DFT results

Formula  Symmetry  Case  Theory  Remark  DOS within ~0.4 eV of E<sub>F</sub> [states/eV per atom]
Cs<sub>4</sub>AsI  R-3m, #166  Ge-for-As substitution, 1-in-4 replacement  DFT-PBEsol  -  0.559
BaAg<sub>2</sub>In<sub>2</sub>  Cmme, #67  Cs-for-Ba substitution, 1-in-6 replacement  r2SCAN+SOC  -  0.561
Sr<sub>2</sub>Ca<sub>6</sub>Ir  Fm-3m, #225  Pt-for-Ir substitution, 1-in-4 replacement  optB88-vdW  -  0.913
Y<sub>5</sub>Sn<sub>3</sub>  P6<sub>3</sub>/mcm, #193  Sr-for-Y substitution (15-fold site), 1-in-20 replacement  DFT-r2SCAN  -  0.586
Y8ZnTe4Se3  R-3m  neutral Te interstitial, 32-atom cell  DFT-PBEsol  -  0.470
A15 V<sub>3</sub>Co  -  As-for-Co substitution, 1-in-8 replacement  WC  doubtful: the average over energy may be far from the value at the Fermi level itself, and can even change the other way  1.060
RuSn2  I4/mcm  -  DFT (LDA)  -  0.688
NbPd<sub>6</sub>Cu  P4/mmm, #123  neutral Nb monovacancy, cell size N<sub>atoms</sub> = 32  optB88-vdW  -  0.943